formula & space group & system & functional & remark & result \\
\hline
ScNi & Pm-3m & (001) top surface, current along [100], single crystal with fully diffuse surfaces & r²SCAN + a Boltzmann size-effect model & not checked against measurements; its bulk resistivity comes from a calculation that missed its lab check & electrical resistivity at T = 295 K for a square cross-section interconnect line with 5 nm width 16.2 μΩ cm; electrical resistivity at T = 295 K for a square cross-section interconnect line with 10 nm width 12.4 μΩ cm; electrical resistivity at T = 295 K for a square cross-section interconnect line with 20 nm width 10.3 μΩ cm \\
gas-phase dissociative ionization e⁻ + ZrMe(OMe) → ZrMe⁺ + OCH3 + 2 e⁻ & - & - & ωB97M-V//ωB97X-D3(BJ) & not checked against measurements; a ground state's spin is unsure & 0 K thermochemical threshold energy 11.08 eV \\
bond-switch-generated a-SiO$_2$ of normal density & - & one H2O molecule, at one cell's lowest site, centred 2.62 Å from the nearest atom of the undisturbed glass, closest contact H to O 2.00 Å & PBE0-D3(BJ) on r²SCAN+rVV10 geometries & not checked against measurements; the glass is a bond-switching model & incorporation energy E$_{inc}$ (free-gas reference, negative means bound) -0.44 eV \\
vapor-phase elimination of atomic F from HfHF to give HfH & - & - & ωB97M-V//ωB97X-D3(BJ) & not checked against measurements; spin-contaminated & 0 K bond dissociation energy 6.75 eV \\